Simulation summary

Within r²SCAN+rVV10, one Na atom on unsupported 1H-MoS2 monolayer at 4% biaxial tensile strain with a closest pair of S vacancies split between the two faces (adsorbed state, relaxed) is found to have a QB(Na) of 0.89 e, a Hirshfeld spin population of Na, N↑ − N↓ of 0.01 μB, a net spin moment of 1 μB, a shortest Na-S distance of 3.07 Å and a shortest Na-Mo distance of 3.28 Å.
sodium interstitial in amorphous HfAl2O5 (q = +1 e, averaged over the simulation cells) was studied in DFT-r2SCAN (remark: a learned potential made the glass), where its Bader charge of Na at the migration saddle point equals 0.84 e, its net spin moment at the transition state of migration equals 0.0 μB, its dNN(Na) at the migration transition state equals 2.12 Å and its distortion energy of the amorphous matrix at the saddle point for migration equals 0.44 eV.